First-principles data

rev-vdW-DF2 run on SnGeIn4Te8 (P2/m) finished: average volume per atom = 30.9 A^3/atom
optB86b-vdW run on Yb4Rh7Sb6 (Im-3m), In substituting for Sb, 1 in 24 finished: density of electronic states g(E) within roughly 0.4 eV on either side of the Fermi level = 0.403 states/eV per atom